DFT results

r2SCAN gives AgAuBe68 [P-6] a magnetic moment of 0.00 μB per atom.

r2SCAN predicts that La₃Ru₂Cu₂Zn₄ [Immm] has a magnetic moment of 0.00 μB per atom.

r2SCAN predicts that CaPaGe3 [Immm] has a magnetic moment of 0.00 μB per atom.

r2SCAN gives CsMoTeO₆ [C2] a magnetic moment of 0.00 μB per atom.